amorphous In2O3 with an O vacancy, sample average, EF set to the CBM, μ = ½E(O2)
functional: DD-PBE0
remark: a learned potential made the glass; not checked against measurements
lowest formation energy plus long-range migration barrier (charge +2): 2.74 eV

Cu (111), bare, reaction MoCl5 → MoCl4* + Cl* at a full inhibitor layer of pyridine (bound by pyridine → C5H4N* + ½ H2; 4.7 per nm²), supercell area 1.48 nm², p_gas = 10 Pa
functional: transition-state theory on rev-vdW-DF2//r²SCAN+rVV10
remark: not checked against measurements; a product has no bond to the surface, and might desorb; each molecule is taken to wait as the bound ion; from a constrained structure, not a true saddle; the inhibitors move aside, over an unknown barrier; the top may be a constrained point on the way into the layer; with estimated vibrations
log10 of the reverse rate constant in s⁻¹ (400 °C): 7.5

quartz (SiO2) [P3221], hydrogen-for-oxygen substitution
functional: G0W0@r²SCAN + r²SCAN relaxation energies
remark: the host's gap may be too narrow; the carriers probably lie mostly on the host's atoms; not converged with the cell's size; not checked against measurements
transition level above valence band (+1/0): 6.11 eV
transition level above valence band (0/-1): 6.29 eV

the gas-phase reaction InMeF2 → InMeF + F
functional: CCSD(T)//PBE0-D3(BJ)
remark: not checked against measurements
bond dissociation enthalpy at 298 K: 463.3 kJ/mol

CoCp(CO)2 adsorbed on hydroxylated hexagonal La2O3(0001), with 10.0 OH per nm², 0.83 intact molecules per nm²
functional: rev-vdW-DF2//r²SCAN+rVV10
remark: not checked against measurements; one of several forms of this termination; the surface is metastable, as it has a lower form; a bond of the surface opens
adsorption energy (negative if bound): -1.09 eV

amorphous In-Zn-O with In:Zn = 1:2, Zn atom (bonded to 4 O; 3.86 Å from the defect) at an O vacancy (charge 0; the missing O was bonded to 2 In and 2 Zn; nearest metals In at 2.0 Å, Zn at 2.0 Å, Zn at 2.1 Å, In at 2.4 Å and Zn at 3.4 Å)
functional: HSE06 on r²SCAN geometries
remark: such values missed their lab check; a learned potential made the glass; it may ionize in a larger cell
quadrupole coupling C_Q of ⁶⁷Zn: -17.2 MHz

gaseous OsOF, name: fluorooxoosmium
functional: PBE0-D3(BJ)//ωB97X-D3(BJ)
remark: not checked against measurements; a ground state's spin is unsure
adiabatic ionization energy: 9.53 eV

N-N bond scission in adsorbed N2 to give 2 N* on Mo(111)
functional: rev-vdW-DF2
N-N distance in the transition state (breaking bond): 1.68 Å
magnitude of the transition state's imaginary frequency (rigid slab): 520 cm-1
net Bader charge on the adsorbate in the transition state: -1.91 e
zero-point correction to the forward barrier: -0.04 eV

strontium-doped HfO2, antipolar orthorhombic phase (Pbca), 3.12% of cation sites doped, 1.56% of oxygen sites vacant as compensation, Hf31SrO63 SQS supercell, one configuration, matched to the polar phase's (001) plane at -3% biaxial strain, own lowest-energy orientation
functional: DFT-PBEsol
remark: not checked against measurements
shortest edge of the pseudocubic cell: 4.872 Å
middle edge of the pseudocubic cell: 5.083 Å
longest edge of the pseudocubic cell: 5.280 Å

wurtzite GaN, zinc-for-gallium substitution, charge 0, spin 1/2, about Cs symmetry, nucleus: Ga with 4 N at 1.93 to 1.96 Å, 5.0 Å from the atom with the most spin, mean of 2 alike
functional: hybrid DFT (HSE06)
remark: the isotropic part lacks core polarization
isotropic ⁶⁹Ga hyperfine coupling a: -23.4 MHz
axial ⁶⁹Ga hyperfine coupling b (A∥ = a + 2b): 3.15 MHz

Si(100)-(2×1), with one OH and one H on each dimer, and every OH on the same side of the row, etch step (*Si)2(*SiH)Si(OH) + HF(g) + HF(g) → (*Si)(*SiH)SiF(OH) + *SiH + HF(g) (HF breaking the Si-Si back bond, with a second HF as the proton's relay), 1.18 nm² cell
functional: r²SCAN+rVV10
remark: this method missed its lab check on barriers
activation barrier (from the adsorbed state): 1.62 eV
transition-state energy (relative to the separated reactants): 0.13 eV
reverse barrier (from the adsorbed products): 1.42 eV

gas-phase reaction V(NtBu)Me3 → V(NtBu)Me2 + Me
functional: r²SCAN-D4//PBE0-D3(BJ)
bond dissociation enthalpy at 298 K: 244.6 kJ/mol

LaNi5P3 [Cmcm], r2SCAN structure, axes a < c < b
functional: DFT (r2SCAN)
ballistic conductance per area (across the (001) plane): 0.373 ×10¹⁵ S/m²
ballistic conductance per area (across the (100) plane): 0.467 ×10¹⁵ S/m²
ballistic conductance per area (across the (010) plane): 0.366 ×10¹⁵ S/m²
ballistic conductance per area (across the (110) plane): 0.462 ×10¹⁵ S/m²
ballistic conductance per area (across the (101) plane): 0.468 ×10¹⁵ S/m²
ballistic conductance per area (across the (011) plane): 0.393 ×10¹⁵ S/m²

rock-salt MgO, carbon-for-oxygen substitution, charge +4, atom: O with 1 C at 1.47 Å and 6 Mg at 2.15 to 2.46 Å, 1.5 Å from the defect
functional: r²SCAN ΔSCF
remark: such values missed their lab check
core-level O 1s binding-energy shift (relative to the perfect crystal): 3.75 eV
initial-state part of the O 1s shift (relative to the perfect crystal): 4.03 eV
final-state (screening) part of the O 1s shift (relative to the perfect crystal): -0.28 eV

bixbyite Y2O3, interstitial molybdenum
functional: hybrid DFT (HSE06)
remark: a lower state may be missing; a further charge may be stable; this method missed its lab check
highest stable charge: 6 e
lowest stable charge: 0.00 e

4H-SiC [P63mc], vacant carbon site complexed with a phosphorus-for-carbon substitution, ground-state configuration in each charge state
functional: DD-r²SCAN
remark: not checked against measurements
lowest principal value of the elastic dipole (positive if it expands the crystal) (charge -1, Fermi level at the valence band top): -4.2 eV
middle principal value of the elastic dipole (positive if it expands the crystal) (charge -1, Fermi level at the valence band top): 20.6 eV
highest principal value of the elastic dipole (positive if it expands the crystal) (charge -1, Fermi level at the valence band top): 31.0 eV